First-principles data

(110) cubic RhSr<sub>2</sub> surface (Fm-3m), thickness t = 10.2 Å
functional: r²SCAN+D3(BJ)
N(E) within ~0.2 eV of E<sub>F</sub>: 0.858 states/eV per atom

(11-20) hexagonal RhMg<sub>2</sub>Si surface (P6<sub>3</sub>/mmc), thickness t = 10.4 Å
functional: rev-vdW-DF2
N(E) within ~0.2 eV of E<sub>F</sub>: 0.385 states/eV per atom

(101) tetragonal TaAs<sub>2</sub> surface (I4/mmm), thickness t = 9.5 Å
functional: MS1
remark: doubtful
N(E) within ~0.2 eV of E<sub>F</sub>: 0.427 states/eV per atom

Ba2La4As3N2 (I4/mmm), (101) surface, 14.3 Å film
functional: HSE06
N(E) within ~0.2 eV of E<sub>F</sub>: 0.239 states/eV per atom

(010) orthorhombic Al<sub>5</sub>AuIrLa surface (Imm2), thickness t = 11.0 Å
functional: mTASK
N(E) within ~0.2 eV of E<sub>F</sub>: 0.304 states/eV per atom

(100) monoclinic Ni<sub>3</sub>La<sub>2</sub>Si<sub>2</sub> surface (C2/m), thickness t = 9.5 Å
functional: PBEsol
N(E) within ~0.2 eV of E<sub>F</sub>: 0.702 states/eV per atom

Au<sub>4</sub>PdSc, (010)-oriented slab, thickness t ≈ 9 Å (ordered-cell indices), Zn substitution at the outermost Au sites
functional: PBEsol
N(E) within ~0.2 eV of E<sub>F</sub>: 0.532 states/eV per atom

SrCaPtAl (R3m), (11-20) surface, 8.6 Å film
functional: HSE06
remark: doubtful
N(E) within ~0.2 eV of E<sub>F</sub>: 0.661 states/eV per atom

(0001) trigonal Ag<sub>3</sub>AuPt<sub>2</sub> surface (P-3m1), thickness t = 21.2 Å
functional: HSE06
remark: doubtful
N(E) within ~0.2 eV of E<sub>F</sub>: 0.281 states/eV per atom

Ir4InSe8 (F-43m), (001) surface, 10.6 Å film
functional: HSE06
N(E) within ~0.2 eV of E<sub>F</sub>: 0.457 states/eV per atom

ZrCoNiZn (F-43m), (110) surface, 4.2 Å film
functional: r²SCAN+rVV10
remark: doubtful
N(E) within ~0.2 eV of E<sub>F</sub>: 0.641 states/eV per atom

monoclinic SnMnSe<sub>4</sub> (P2/m)
functional: LDA
N(E) within ~0.2 eV of E<sub>F</sub>: 0.342 states/eV per atom
spin polarization P close to the Fermi level: -8.94 %
largest single-site spin moment (m<sub>max</sub>): 2.862 Bohr magnetons

PdNi2Al3 (P4/mmm), (110) surface, 6.2 Å film
functional: HSE03
N(E) within ~0.2 eV of E<sub>F</sub>: 0.379 states/eV per atom

orthorhombic Zn<sub>2</sub>PdLaSi (Imm2)
functional: HSE06
N(E) within ~0.2 eV of E<sub>F</sub>: 0.372 states/eV per atom

(101) tetragonal PdFe<sub>4</sub>Hf<sub>5</sub> surface (P4/mmm), thickness t = 9.1 Å
functional: PBEsol
N(E) within ~0.2 eV of E<sub>F</sub>: 0.858 states/eV per atom
largest single-site spin moment (m<sub>max</sub>): 1.060 Bohr magnetons

tetragonal ordered Ba<sub>2</sub>As<sub>0.5</sub>P<sub>0.5</sub> (P4/mmm)
functional: WC
N(E) within ~0.2 eV of E<sub>F</sub>: 0.752 states/eV per atom

(010) orthorhombic Pd<sub>2</sub>Co surface (Immm), thickness t = 9.2 Å
functional: PBEsol
N(E) within ~0.2 eV of E<sub>F</sub>: 1.234 states/eV per atom
spin polarization P close to the Fermi level: -66.06 %
largest single-site spin moment (m<sub>max</sub>): 2.084 Bohr magnetons

(001) monoclinic Pd<sub>5</sub>S<sub>2</sub> surface (C2/c), thickness t = 10.7 Å
functional: HSE06
N(E) within ~0.2 eV of E<sub>F</sub>: 0.260 states/eV per atom

(010) monoclinic Ti<sub>3</sub>Se<sub>4</sub> surface (C2/m), thickness t = 8.7 Å
functional: HSE06
N(E) within ~0.2 eV of E<sub>F</sub>: 0.403 states/eV per atom

monoclinic Ti<sub>4</sub>CO<sub>5</sub> (C2/m)
functional: r2SCAN
N(E) within ~0.2 eV of E<sub>F</sub>: 0.385 states/eV per atom

Zr2MoRh (Fm-3m)
functional: PBEsol
N(E) within ~0.2 eV of E<sub>F</sub>: 0.790 states/eV per atom
mean Fermi speed: 3.722 10⁵ m/s
G<sub>VRH</sub>: 73.95 GPa
VRH-averaged elastic modulus E: 194.5 GPa
C11: 317.5 GPa
C12: 104.2 GPa

hexagonal Cu<sub>3</sub>Ge (P6<sub>3</sub>/mmc)
functional: LDA (VWN)
N(E) within ~0.2 eV of E<sub>F</sub>: 0.278 states/eV per atom

(001) tetragonal Pd<sub>4</sub>P surface (I4<sub>1</sub>/a), thickness t = 5.6 Å
functional: r²SCAN+SOC
N(E) within ~0.2 eV of E<sub>F</sub>: 0.590 states/eV per atom

cubic WCs<sub>2</sub>Br<sub>6</sub> (Fm-3m)
functional: r²SCAN+D3(BJ)-ATM
N(E) within ~0.2 eV of E<sub>F</sub>: 1.328 states/eV per atom

(100) tetragonal NiPtFe<sub>2</sub> surface (I4/mmm), thickness t = 7.3 Å
functional: r2SCAN
N(E) within ~0.2 eV of E<sub>F</sub>: 0.820 states/eV per atom
spin polarization P close to the Fermi level: -71.19 %
largest single-site spin moment (m<sub>max</sub>): 3.335 Bohr magnetons

(10-11) rhombohedral Sn<sub>4</sub>AuCo<sub>2</sub> surface (R-3m), thickness t = 10.7 Å
functional: r2SCAN
N(E) within ~0.2 eV of E<sub>F</sub>: 0.716 states/eV per atom

(001) orthorhombic IrGe<sub>4</sub> surface (Ccce), thickness t = 11.4 Å
functional: r²SCAN+SOC
N(E) within ~0.2 eV of E<sub>F</sub>: 0.409 states/eV per atom

(11-20) trigonal ordered Ba<sub>0.5</sub>Ca<sub>0.5</sub>AgZn surface (P-3m1), thickness t = 7.0 Å
functional: r²SCAN+SOC
N(E) within ~0.2 eV of E<sub>F</sub>: 0.620 states/eV per atom

(101) tetragonal ZnAg<sub>4</sub>Ca<sub>5</sub> surface (P4/mmm), thickness t = 7.2 Å
functional: BEEF-vdW
N(E) within ~0.2 eV of E<sub>F</sub>: 0.658 states/eV per atom

(001) tetragonal In<sub>6</sub>Pd<sub>4</sub>Sr surface (I-42m), thickness t = 10.0 Å
functional: r²SCAN+D3(BJ)-ATM
N(E) within ~0.2 eV of E<sub>F</sub>: 0.569 states/eV per atom

MgSc2B6, (10-10) film, about 14 Å thick ({11-20} on the underlying hexagonal axes)
functional: r2SCAN
N(E) within ~0.2 eV of E<sub>F</sub>: 0.206 states/eV per atom

(101) tetragonal YMg<sub>4</sub>Ca<sub>5</sub> surface (P4/mmm), thickness t = 3.8 Å
functional: HSE06
N(E) within ~0.2 eV of E<sub>F</sub>: 0.792 states/eV per atom